Computed values

According to PBEsol, a (001) slab of HgMoTa2 (P4/nmm, No. 129) has a work function Φ of 4.5 eV. According to r2SCANh, CdAg2GeS4 (Pmn21, No. 31) has a ΔEf of -0.5 eV atom⁻¹. According to DD-r2SCANH with spin-orbit coupling, Al2In2LiAs3Se2 (I-4m2, No. 119) has a minimum direct energy gap less the fundamental gap with the dielectric-dependent hybrid DD-r²SCANH of 0.00 eV. According to r2SCAN, GaBe2LiSe4 (I-4, No. 82) has an average volume per atom of 20 Å³ per atom. At the r2SCAN level, Mg3Zn5Mo8O31(O2) (Pm) shows a density ρ of 4.36 g/cm^3, a decomposition energy (negative if stable) of 40 meV atom⁻¹ and an atomisation energy per atom of 5.18 eV atom⁻¹. At the r2SCAN+U level, MgFe5O9 (P21/c) shows an average volume per atom of 10 Å³ per atom. According to r2SCAN, Al25Y2N27 (I-4m2, No. 119) has a density ρ of 3.47 g/cm^3, a decomposition energy (negative if stable) of 92 meV atom⁻¹ and an atomisation energy per atom of 5.77 eV atom⁻¹. According to r2SCAN, a (001) slab of Mo2GeB2 (Pmmn, No. 59) has a work function Φ of 4.6 eV.